| Formula | Symmetry | Theory | Result |
|---|---|---|---|
| tolbachite (CuCl2) | - | r2SCAN+U+rVV10 | nearest-neighbour Cu–Cl distance 2.28 angstrom |
| CaRh4As3 | P4/mmm | r2SCAN | Rh 4d electron count per atom (filled states) 8.3; centroid of the occupied Rh 4d PDOS (E_F = 0) -3.11 eV; As 4s electron count per atom (filled states) 1.6; centroid of the occupied As 4s PDOS (E_F = 0) -12.64 eV; As 4p electron count per atom (filled states) 3.5; centroid of the occupied As 4p PDOS (E_F = 0) -5.18 eV |